Calculated properties

When Au2Cu (#129) is calculated with HSE06 (remark: without LO-TO splitting), the highest Γ-point phonon frequency is 201 1/cm.
When tulameenite (FePt2Cu) is calculated with PET-OMat-S (machine-learned potential) (remark: without LO-TO splitting), the highest Γ-point phonon frequency is 241 1/cm.
We ran PET-OMAD-S (machine-learned potential) on Cd4S3Te (P3m1) (remark: without LO-TO splitting) and found that its highest Γ-point phonon frequency is 290 1/cm.
When Cd3Be2S4Se (R3m) is calculated with PBEsol (remark: without LO-TO splitting), the highest Γ-point phonon frequency is 619 1/cm.
When AuIn3As2Te2 (P-4m2) (at 8 GPa) is calculated with r2SCAN (remark: without LO-TO splitting), the highest Γ-point phonon frequency is 246 1/cm.
When K5H3F2 (#12) is calculated with PBEsol (remark: without LO-TO splitting), the highest Γ-point phonon frequency is 738 1/cm.
When Sc2Co4BCSi2 (#38) is calculated with PBEsol (remark: without LO-TO splitting), the highest Γ-point phonon frequency is 565 1/cm.
When Ni2Co3Pd (#187) (-0.5% biaxial strain in the (11-20) plane) is calculated with PET-OMat-S (machine-learned potential) (remark: without LO-TO splitting), the highest Γ-point phonon frequency is 288 1/cm.
We ran PBEsol on SnGe3C2 (P3m1) (+1.6% biaxial strain in the (0001) plane, other dimensions held) (remark: without LO-TO splitting) and found that its highest Γ-point phonon frequency is 631 1/cm.
We ran HISS on Fr5CuO2Te (#123) (-3% biaxial strain in the (110) plane, other dimensions held) (remark: without LO-TO splitting) and found that its highest Γ-point phonon frequency is 648 1/cm.
When L10 CoPt is calculated with HSEsol (remark: doubtful: the cell isn't fully relaxed; without LO-TO splitting), the highest Γ-point phonon frequency is 220 1/cm.
We ran r2SCAN on ZrSe2 (#11) (remark: without LO-TO splitting) and found that its highest Γ-point phonon frequency is 238 1/cm.
When CuCo5 (P-62m) is calculated with PBEsol (remark: without LO-TO splitting), the highest Γ-point phonon frequency is 300 1/cm.
We ran PET-OMAD-S (machine-learned potential) on ordered HgSn0.5Si0.5As2 (#82) (remark: without LO-TO splitting) and found that its highest Γ-point phonon frequency is 356 1/cm.
When AuSn (#187) is calculated with r2SCAN (remark: without LO-TO splitting), the highest Γ-point phonon frequency is 112 1/cm.
When BNbO4 (#216) (+2% biaxial strain in the (001) plane, other dimensions held) is calculated with r²SCAN+D3(BJ) (remark: without LO-TO splitting), the highest Γ-point phonon frequency is 1075 1/cm.
We ran BLYP+SOC on CuIn2PSe2 (#119) (at 8 GPa) (remark: without LO-TO splitting) and found that its highest Γ-point phonon frequency is 326 1/cm.
We ran CAM-B3LYP+SOC on ordered Al1.5Ga0.5SbBi (#42) (-3% uniaxial strain along [010]) (remark: without LO-TO splitting) and found that its highest Γ-point phonon frequency is 339 1/cm.
We ran PBEsol on Nb10SnPb (C2/m) (remark: without LO-TO splitting) and found that its highest Γ-point phonon frequency is 244 1/cm.
When K2CuIrH6 (#164) is calculated with PBEsol (remark: without LO-TO splitting), the highest Γ-point phonon frequency is 1951 1/cm.
When BaZn2Al (#166) is calculated with PET-MAD-S 1.6 (machine-learned potential) (remark: without LO-TO splitting), the highest Γ-point phonon frequency is 289 1/cm.
We ran PET-MAD-S 1.6 (machine-learned potential) on MgSrNF (#160) (remark: without LO-TO splitting) and found that its highest Γ-point phonon frequency is 453 1/cm.
When Cr2Co (#227) (-1.5% biaxial strain in the (111) plane) is calculated with PET-MAD-S 1.6 (machine-learned potential) (remark: without LO-TO splitting), the highest Γ-point phonon frequency is 430 1/cm.
We ran r2SCAN on spinel CdIn2O4 (+2% biaxial strain in the (110) plane) (remark: without LO-TO splitting) and found that its highest Γ-point phonon frequency is 583 1/cm.